C6 Nb2 Si3 W1 [P3m1], neutral Si vacancy defect (Vac_Si) (site 1 of 3), 48-atom cell, μi = μi(pure element)
functional: PBEsol
ΔEf: 5.82 eV

RuGa [P4/mmm], neutral Ru-on-Ga antisite, under -1.5% of biaxial strain in the (001) plane, 32-atom cell, Ga-rich
functional: LAK
remark: doubtful: it includes the strain energy of another functional's geometry
ΔEf: 2.35 eV

Ge1 Ta1 Y1 [I4/mmm], neutral Ge antisite on the Ta site (Ge_Ta), 30-atom cell, μi = μi(pure element)
functional: PET-OMAD-S (machine-learned potential)
ΔEf: 0.04 eV

MgIn12Sn3 [P4/mmm], neutral Sn-on-In antisite (site 4 of 5), 32-atom cell, from the pure elements
functional: r2SCAN
remark: doubtful: it includes the strain energy of another functional's geometry
ΔEf: 0.21 eV

C2 Ge1 P1 Ti4 [P-6m2], neutral Ti vacancy defect (Vac_Ti) (site 2 of 2), 32-atom cell, μi = μi(pure element)
functional: r2SCAN+SOC
remark: doubtful: it includes the strain energy of another functional's geometry
ΔEf: 5.12 eV

K2BaMnV2O8 [P-3m1], neutral Ba-on-K antisite, 28-atom cell, from the pure elements
functional: r2SCAN
ΔEf: -0.92 eV

PdCu4Sb [F-43m], neutral Pd-on-Sb antisite, 24-atom cell, from the pure elements
functional: r2SCAN+SOC
ΔEf: -0.06 eV

ordered In₀.₆Ga₀.₄N [Cm], neutral In vacancy defect (Vac_In) (site 3 of 3), 30-atom cell, μi = μi(pure element)
functional: LDA
remark: doubtful: it includes the strain energy of another functional's geometry
ΔEf: 6.46 eV

Al6 Sc2 Zr1 [P6/mmm], neutral Zr vacancy defect (Vac_Zr), 54-atom cell, μi = μi(pure element)
functional: HSE06
remark: doubtful: it includes the strain energy of another functional's geometry
ΔEf: 2.51 eV

Cu4 Ga1 Sn3 Sr2 [P-4m2], neutral Xe at an interstitial site (Xeᵢ), 30-atom cell, μi = μi(pure element)
functional: PET-MAD-S 1.6 (machine-learned potential)
ΔEf: 5.02 eV

Ag2 Br6 Na1 Sb1 [R3], neutral Br vacancy defect (Vac_Br) (site 1 of 2), 30-atom cell, μi = μi(pure element)
functional: r2SCAN
ΔEf: 2.51 eV

D03 Mg₃Y, neutral Y vacancy defect (Vac_Y), yttrium-rich, 32 atoms/cell
functional: mBEEF
ΔEf: 0.47 eV